First-principles data

Crystal & Symmetry & Case & Functional & Remark & Result \\
\hline
elementary step CH$_2$CHCH* + * → CHCHCH* + H* on Rh(100) & - & - & rev-vdW-DF2 & this method missed its lab check & forward barrier E$_a$,fwd, referenced to the adsorbed reactant 0.26 eV \\
reaction SiCl$_4$* → SiCl$_3$* + Cl* on Si-terminated CoSi$_2$(111) precovered with 0.7 iPr-dad per nm² & - & 1.49 nm² cell, iPr-dad: 1,4-diisopropyl-1,4-diazabutadiene & optB88-vdW//rev-vdW-DF2 & the same calculation in rev-vdW-DF2 missed its lab check on clean surfaces' barriers; the clean surface's cell may differ in width; it binds differently on the clean surface & transition-state destabilization relative to the clean surface, both energies referenced to the gas (positive = less stable) -0.37 eV \\
a-Ga-Zn-O (cation ratio Ga:Zn = 5:1) & - & O atom (neighbours Ga at 1.94 Å (which has 3 O), Zn at 2.01 Å (4 O), Ga at 2.03 Å (4 O), Ga at 2.05 Å (5 O); 2.3 Å from the defect) at an O vacancy (charge 0; the missing O was bonded to 3 Ga; nearest metals Ga at 1.5 Å, Ga at 1.6 Å, Ga at 2.1 Å, Ga at 3.6 Å and Ga at 3.7 Å), broadening = 1 eV, energy calibrated to expt. ZnO peak & r2SCAN with half a core hole & such values missed their lab check; a learned potential made the glass & oxygen K-edge XAS onset (0.25 Mb cross-section threshold) 532.08 eV; O K-edge XAS centroid (528–548 eV) 539.19 eV; E$_{peak}$ (O K-edge XAS, peak 1 of 4) 535.2 eV; O K-edge XAS peak position (peak 2 of 4) 537.0 eV; O K-edge absorption peak energy (3rd of 4 peaks) 539.6 eV; O K-edge XANES peak energy (peak 4 of 4) 542.1 eV \\
ordered ZnSe$_{0.25}$S$_{0.75}$ & P-43m & As replacing Zn (AsZn), ordered structure, atoms exchanged with the bulk elements & r2SCAN with HSE06 band edges & not checked against measurements & energy of defect formation with the Fermi level at the gap centre 3.35 eV; favoured charge state with the Fermi energy at the middle of the band gap 1 e \\
glassy SrTiO$_3$ & - & reaction Sr-O + HCl → Sr-Cl + H-O of one molecule with one Sr-O bond, at one 2.66 Å bond picked for a low transition state, with the attacked Sr bonded to 7 O, and the leaving O to 1 Ti and 3 Sr at angles of 81°, 107° and 136° to the bond, in the product & r2SCAN+rVV10 & a learned potential made the glass; other bonds change too; the molecule falls apart with no barrier & q$_{Bader}$(attacked Sr) 1.60 e; Bader charge q(O) of the leaving atom -1.32 e; AIM charge on the chlorine atom from the reactant molecule -0.81 e; net atomic charge of the transferred H from Bader analysis 0.63 e \\
ordered In$_{0.5}$Al$_{0.5}$P & P-4m2 & interstitial Pd atom (Pd$_{i}$) & r2SCAN with HSE06 band edges & a lower state may be missing; a further charge may be stable & most positive stable charge state 1 e; lower end of the stable charge-state range 0.00 e \\
monoclinic HfO$_2$(001)/amorphous SiO$_2$ stack & - & Hf atom (bonded to 5 O at 1.92 to 2.18 Å; 2.2 Å from the defect's centre; 1.2 Å into the monoclinic HfO2 from the interface) at an O vacancy (charge +2; 0.7 Å into the monoclinic HfO2 from the interface) in a stack & PBEsol ΔSCF on HSE06 geometries & atoms' shifts narrowly missed their lab check; one small model of the interface; the frozen core made Hf's shifts 21% too large in test molecules & E$_B$(Hf 4f, with defect) − E$_B$(Hf 4f, same atom without defect) 1.21 eV; Hf 4f initial-state shift referenced to the same atom without the defect 1.21 eV; screening part of the defect-induced Hf 4f core-level shift (same atom, with vs. without the defect) 0.00 eV \\
the reactant complex of the gas-phase ligand exchange Nb((CH3)3CN)(N(CH3)2)3 + Zn(C2H5)2 → Nb((CH3)3CN)(N(CH3)2)2(C2H5) + Zn(N(CH3)2)(C2H5) & - & singlet & ωB97X-D3(BJ) & - & d(Nb–N) for the bond broken by the reaction 2.03 Å; MBO(Nb–N) for the bond broken during the reaction 0.73; d(Zn–C) for the bond broken by the reaction 2.00 Å; MBO(Zn–C) for the bond broken during the reaction 1.01; separation of the niobium and carbon atoms between which the reaction forms a bond 3.78 Å; MBO(Nb–C) for the bond formed during the reaction 0.00 \\
amorphous In-Ga oxide (In:Ga = 2:1) & - & O atom (bonded to 1 In and 2 Ga at 1.84 to 2.13 Å), defect-free, quenched sample 6 & LAK on r2SCAN geometries & such values missed their lab check; a learned potential made the glass & ¹⁷O NMR quadrupolar coupling parameter C_Q 5.44 MHz \\
additional ruthenium atom in the amorphous Y$_2$O$_3$ matrix & - & energetically preferred site of each cell, arithmetic mean over cells & HSE06 on r2SCAN geometries & not checked against measurements; a learned potential made the glass & ε(4+/3+) − E$_v$ 1.47 eV; ε(3+/2+) − E$_v$ 2.19 eV; ε(2+/+) − E$_v$ 3.32 eV; ε(+/0) − E$_v$ 3.41 eV \\
beta-silicon nitride & P6$_3$/m & Hf-C pair (HfSi–CSi), charge -2, atom: N with 1 C at 1.31 Å, 1 Si at 1.74 Å and 1 Hf at 2.11 Å, 1.3 Å from the defect & r2SCAN & - & ground-state Bader charge of N -1.75 e; change in N Bader charge relative to the perfect crystal 0.56 e \\
C54-type TiSi$_2$(001), clean and reconstructed, after N adsorption at 5.1 nm⁻² & - & 1.57 nm² surface cell & r2SCAN+rVV10 & a rebuilt layer, which a real surface needn't reach & φ 4.52 eV; modification-induced work function change, ΔΦ 0.02 eV \\
the aqueous cleavage of the Al-P bond of AlCl2(H2O)-PH2 (a cluster model of AlP) by HBr & - & 3 further explicit waters, etchant at 1 mol/L, its parts already together, a path on which the metal first binds the new group & ωB97M-V/SMD//B3LYP-D4 & this method missed its lab check; the change with temperature is unreliable; the metal has fewer neighbors than in many solids, so may react far more easily than its film; the metal may hold too few waters; ωB97M-V's barriers on metals are below measured ones & free energy of activation ΔG$_{act}$ (80 °C, max. rise from reactants or any prior minimum) 45.9 kJ mol⁻¹; per-bond log10 TST rate (rate in s⁻¹) for 1 M preassociated etchant at T = 80 °C 6.1 \\
gaseous MgCp2(OH2) & - & name: aquabis(cyclopentadienyl)magnesium & PBE0-D3(BJ)//ωB97X-D3(BJ) & not checked against measurements & IE_v 7.34 eV; adiabatic ionisation energy 7.09 eV \\
aqueous conversion of [Ti(C2O4)3]²⁻ (distorted octahedral, singlet, ligand bound by 6 carboxyl O) to [Ti(C2O4)3(H2O)]²⁻ (capped octahedral, singlet, ligand bound by 6 carboxyl O) & - & balanced by liquid water; ligand, in any protonation state: oxalate & ωB97M-V/SMD//B3LYP-D4 with no outer waters & not checked against measurements & standard Gibbs free energy change at 25 °C 30.4 kJ mol⁻¹ \\
Si(001)–Si$_4$O$_5$N$_2$ interface & - & Si atom (bonded to 4 Si at 2.31 to 2.35 Å; 2.8 Å from the defect's centre; 5.1 Å into the Si from the interface) at interstitial H (charge +1; 5.4 Å into the Si from the interface) in a stack & r2SCAN ΔSCF on HSE06 geometries & atoms' shifts narrowly missed their lab check; one small model of the interface; the frozen core made Si's shifts 12% too large in test molecules & Si 2p core-level binding-energy shift ΔE$_B$ from the average peak position inside the pristine silicon 0.27 eV \\